When Si9C in R3m, no. 160 is calculated with r2SCAN meta-GGA, the minimum optical phonon frequency ω_min at the Γ point (imaginary modes negative) is 88.69 cm⁻¹.
We ran r2SCAN meta-GGA on B19′ NiTi (strained +1.2% in shear between [100] and [010]) and found that its minimum optical phonon frequency ω_min at the Γ point (imaginary modes negative) is 154.9 cm⁻¹.
When BaCoRhGe2 in I-4m2 is calculated with DFT (PBEsol), the minimum optical phonon frequency ω_min at the Γ point (imaginary modes negative) is 102.3 cm⁻¹, the phonon-limited in-plane resistivity ρab at 300 K is 30.87 μΩ cm, the phonon-limited electrical resistivity ρc at 300 K is 13.06 μΩ cm, the electron-phonon coupling constant λ is 0.165 and the electronic MFP λe (T = 300 K) is 13.53 nm.
When NbV3Pd8 in C2/m, no. 12 is calculated with DFT (PBEsol), the minimum optical phonon frequency ω_min at the Γ point (imaginary modes negative) is 104.3 cm⁻¹.
When Sr2PtAl in R3m (+1% uniaxial strain along [11-20]) is calculated with DFT (PBEsol), the minimum optical phonon frequency ω_min at the Γ point (imaginary modes negative) is 69.97 cm⁻¹.
We ran GFN1-xTB (tight binding) on SnGe3C6 in I-4m2, no. 119 and found that its minimum optical phonon frequency ω_min at the Γ point (imaginary modes negative) is 96.62 cm⁻¹.
When AgAlS2 in R-3m (-3.6% uniaxial strain along [1-100]) is calculated with r2SCAN meta-GGA, the minimum optical phonon frequency ω_min at the Γ point (imaginary modes negative) is 64.17 cm⁻¹.
When MgSc3N in Pm-3m, no. 221 is calculated with DFT (PBEsol), the minimum optical phonon frequency ω_min at the Γ point (imaginary modes negative) is 192.1 cm⁻¹.
We ran r2SCAN meta-GGA on molybdenum triboride in R-3m, no. 166 (+0.8% biaxial strain parallel to (0001)) and found that its minimum optical phonon frequency ω_min at the Γ point (imaginary modes negative) is 246.7 cm⁻¹.
We ran DFT (PBEsol) on In3Al2P2Sb3 in R3m, no. 160 and found that its minimum optical phonon frequency ω_min at the Γ point (imaginary modes negative) is 28.64 cm⁻¹.
We ran r2SCAN meta-GGA on Ga2SSe2 in Cc, no. 9 and found that its minimum optical phonon frequency ω_min at the Γ point (imaginary modes negative) is 60.44 cm⁻¹, its ⟨ε∞⟩ is 6.222 and its directionally averaged long-wavelength refractive index is 2.494.
When Ni7Hg in Fm-3m, no. 225 is calculated with HSE06 hybrid DFT, the minimum optical phonon frequency ω_min at the Γ point (imaginary modes negative) is 95.37 cm⁻¹.
When BaFeO3 in Pm-3m, no. 221 (-2.25% biaxial strain parallel to (001)) is calculated with PET-OMat-S (machine-learned potential), the minimum optical phonon frequency ω_min at the Γ point (imaginary modes negative) is 145.8 cm⁻¹.
We ran DFT (PBEsol) on BaCaBeSb2 in Cmc21, no. 36 and found that its minimum optical phonon frequency ω_min at the Γ point (imaginary modes negative) is 53.84 cm⁻¹.
We ran r2SCAN meta-GGA on K2SeS in P63mc, no. 186 (+3% biaxial strain parallel to (0001)) and found that its minimum optical phonon frequency ω_min at the Γ point (imaginary modes negative) is 42.04 cm⁻¹, its ⟨ε∞⟩ is 3.350 and its directionally averaged long-wavelength refractive index is 1.830.
We ran optB88-vdW on Au2AgZn in Fm-3m, no. 225 (at a pressure of 16 GPa) and found that its minimum optical phonon frequency ω_min at the Γ point (imaginary modes negative) is 110.1 cm⁻¹.
When Ti5HfCN5 in P3m1 is calculated with DFT (PBEsol), the minimum optical phonon frequency ω_min at the Γ point (imaginary modes negative) is 100.8 cm⁻¹, the phonon-limited in-plane resistivity ρab at 300 K is 18.55 μΩ cm, the phonon-limited electrical resistivity ρc at 300 K is 21.83 μΩ cm, the electron-phonon coupling constant λ is 0.584 and the electronic MFP λe (T = 300 K) is 4.918 nm.
We ran r2SCAN+rVV10 on MoOBr2I2 in C2/m, no. 12 and found that its minimum optical phonon frequency ω_min at the Γ point (imaginary modes negative) is -96.05 cm⁻¹.
When Hg2Zn3S2Se3 in R3m is calculated with PET-OMat-S (machine-learned potential), the minimum optical phonon frequency ω_min at the Γ point (imaginary modes negative) is 22.52 cm⁻¹.
We ran DFT (PBEsol) on orthorhombic Cu2GeSe3 in Imm2 (-0.5% biaxial strain in the (001) plane) and found that its minimum optical phonon frequency ω_min at the Γ point (imaginary modes negative) is 51.60 cm⁻¹.
We ran DFT (PBEsol) on SrYRu2Ge2 in P4mm, no. 99 and found that its minimum optical phonon frequency ω_min at the Γ point (imaginary modes negative) is 107.5 cm⁻¹, its phonon-limited in-plane resistivity ρab at 300 K is 94.47 μΩ cm, its phonon-limited electrical resistivity ρc at 300 K is 72.31 μΩ cm, its electron-phonon coupling constant λ is 0.444 and its electronic MFP λe (T = 300 K) is 2.614 nm.
We ran DFT (PBEsol) on SrCaAuSb in F-43m (-0.75% uniaxial strain along [100]) and found that its minimum optical phonon frequency ω_min at the Γ point (imaginary modes negative) is 43.02 cm⁻¹.
We ran r2SCAN+D3(BJ)-ATM on Mg2CdZnTe4 in Pmm2 and found that its minimum optical phonon frequency ω_min at the Γ point (imaginary modes negative) is 35.75 cm⁻¹, its ⟨ε∞⟩ is 6.171 and its directionally averaged long-wavelength refractive index is 2.484.
When BP in P-6m2 (-1% uniaxial strain along [1-100]) is calculated with rVV10, the minimum optical phonon frequency ω_min at the Γ point (imaginary modes negative) is 37.00 cm⁻¹.